polar o-HfO2 with 6.25% of the cations replaced by Gd and 1.56% of the O sites left vacant as compensation (biaxially strained (0%) (111) film, single Hf30Gd2O63 SQS, coherent polarization reversal through the tetragonal structure) was studied in r2SCAN+rVV10 (remark: the tetragonal structure is distorted; 4f levels left out), where its transition-state cell volume normalized per cation site equals 33.68 Å3 and its calculated energy gap (at the transition state) equals 4.7 eV.
polar o-HfO2 with 6.25% of the cations replaced by Sc and 1.56% of the O sites left vacant as compensation (coherent with the (111) plane of the polar phase at +2% biaxial strain, in its own most stable orientation, one SQS supercell (Hf30Sc2O63)) was studied in r2SCAN+rVV10, where its cell volume divided by the number of cation sites equals 33.89 Å3 and its mean biaxial stress (tension positive) equals 6.7 GPa.
Within r2SCAN+rVV10, non-polar orthorhombic (Pbcn) HfO2 with N on 1.56% of the anion sites and F on 1.56% of the anion sites (stress-free, Hf32O62NF cell) is found to have a cell volume divided by the number of cation sites of 36.50 Å3.
Within r2SCAN+rVV10, polar orthorhombic (Pca21) ZrO2 with Ti on 12.5% of the cation sites (clamped to the polar phase's (111) plane at +2% biaxial strain, in its own lowest orientation, one quasi-random Zr28Ti4O64 cell) (remark: the best-oriented polar phase is strongly distorted) is found to have a cell volume divided by the number of cation sites of 34.20 Å3 and a mean biaxial stress (tension positive) of 3.5 GPa.
layered hexagonal (held flat) Al0.67Sc0.33N with P on 4.17% of the anion sites (σ = 0, single SQS configuration, Al32Sc16P2N46) was studied in r2SCAN+rVV10, where its cell volume divided by the number of cation sites equals 22.44 Å3 and its unit-cell c/a ratio equals 1.235.
Within r2SCAN+rVV10, wurtzite Al0.75Sc0.25N alloyed with Ca and Si at 2.08% and 2.08% of the cation sites, respectively (σ = 0, Al34Sc12SiCaN48 SQS (one configuration), lowest path found for P reversal of 48 f.u., no constraint on the path) is found to have a transition-state cell volume normalized per cation site of 22.94 Å3, a (c/a)_TS of 1.560 and a calculated energy gap (at the transition state) of 3.6 eV.
Dy-doped wurtzite AlN with Dy on 25% of cation sites (zero stress, single Al36Dy12N48 SQS, homogeneous polarization switching via the nonpolar h-BN-like phase) was studied in r2SCAN+rVV10 (remark: 4f levels left out), where its transition-state cell volume normalized per cation site equals 23.18 Å3, its (c/a)_TS equals 1.301 and its calculated energy gap (at the transition state) equals 1.9 eV.
wurtzite ZnO with Mn on 8.33% of the cation sites (stress-free, one quasi-random Zn44Mn4O48 cell, lowest unconstrained path found for polarization reversal in 48 formula units) was studied in r2SCAN+rVV10, where its transition-state cell volume normalized per cation site equals 24.11 Å3 and its (c/a)_TS equals 1.597.
wurtzite GaN alloyed with Li and P at 8.33% and 8.33% of the cation sites, respectively (zero stress, single Ga40Li4P4N48 SQS, homogeneous polarization switching via the nonpolar h-BN-like phase) was studied in r2SCAN+rVV10, where its transition-state cell volume normalized per cation site equals 21.54 Å3, its (c/a)_TS equals 1.401 and its calculated energy gap (at the transition state) equals 1.5 eV.
(Ge, Sn):ZrO2, antipolar orthorhombic Pbca, Ge/(all cations) = 6.25%, Sn/(all cations) = 6.25% (σ = 0, single SQS configuration, Zr28Ge2Sn2O64) was studied in r2SCAN+rVV10, where its cell volume divided by the number of cation sites equals 33.23 Å3.
Be-substituted ZnO in the layered hexagonal phase, kept flat, with Be at 25% cation-site occupancy (in-plane cell vectors of the wurtzite phase's (0001) plane scaled by +1% biaxial strain, one special quasi-random Zn36Be12O48 cell) was studied in r2SCAN+rVV10, where its cell volume divided by the number of cation sites equals 20.57 Å3, its unit-cell c/a ratio equals 1.565 and its mean biaxial stress (tension positive) equals -8.3 GPa.
Li-Ta co-doped h-BN-like GaN (12.5% Li, 12.5% Ta of cation sites), constrained to be planar (σ = 0, single SQS configuration, Ga36Li6Ta6N48) was studied in r2SCAN+rVV10, where its cell volume divided by the number of cation sites equals 22.57 Å3 and its unit-cell c/a ratio equals 1.384.